Calculated properties

We ran PBEsol on Y₅PdAl₄ (space group #123) and found that its elastic constant C33 is 90.06 GPa, its elastic constant C44 is 53.68 GPa, its Poisson's ratio (Hill average) is 0.284, its longitudinal speed of sound in a polycrystal is 4.966 km/s, its transverse speed of sound in a polycrystal is 2.728 km/s and its elastic Debye temperature is 321.8 K.
We ran PBEsol on the (111) surface of Co3Ni (space group Pm-3m) (10.0 Å film) (remark: doubtful) and found that its spin polarisation near the Fermi level is -67.53 %.
We ran r²SCAN on the (010) face of Ba₆PN₂ (space group #12) (6.2 Å thick film) and found that its mean distance to the nearest neighbour is 2.515 Å, its distance between the film's outermost nuclei is 6.623 Å and its shortest distance between two atoms is 2.293 Å.
We ran vdW-DF-C09 on the neutral Sᵢ defect in Mo₃S₃I (space group #148) (28-atom supercell, referenced to the pure elements) (remark: doubtful: it includes the strain energy of another functional's geometry) and found that its defect formation energy is 1.45 eV.
We ran LDA on a neutral Ag interstitial in Ag4Al3 (space group R3m) (28-atom cell, Al-rich) (remark: doubtful: it includes the strain energy of another functional's geometry) and found that its defect formation energy is 2.81 eV.
We ran MS-PBEl on HfZr5Al2N2 (space group Amm2) and found that its density of states within about 0.4 eV of the Fermi level is 0.563 states/eV per atom and its energy of mixing from Hf3AlN and Zr3AlN in the Cmcm structure is 0.987 meV/atom.
We ran evGW0@r2SCAN on the Ca_Te defect (6-fold site) in rhombohedral As₂Te₃ (1/21 substitution) and found that its calculated widest gap near the Fermi level is 0.738 eV and its calculated gap between filled and empty levels is 0.738 eV. Experiment gives undoped As2Te3 (amorphous) an optical gap of 0.87 eV.
We ran HSE12s on BaAg₂Bi₂ (space group #129) and found that its density of states within about 0.2 eV of the Fermi level is 0.284 states/eV per atom.